The recoil ejection of Pd from the surface of bare Pd(110) (kick along the outward normal to the Pd atom, which has 7 Pd-Pd bonds to the surface and is outermost, 0.86 nm² cell at 0 K, one trajectory after a recoil of 5.061 eV) was studied in r2SCAN molecular dynamics, where its E_kin,⊥ of the Pd atom at 17.2 fs equals 4.54 eV, its E_kin,⊥ of the Pd atom at 36.91 fs equals 3.58 eV, its E_kin,⊥ of the Pd atom at 59.46 fs equals 2.63 eV, its E_kin,⊥ of the Pd atom at 81.36 fs equals 1.92 eV, its E_kin,⊥ of the Pd atom at 113 fs equals 1.25 eV and its E_kin,⊥ of the Pd atom at 148.98 fs equals 0.81 eV.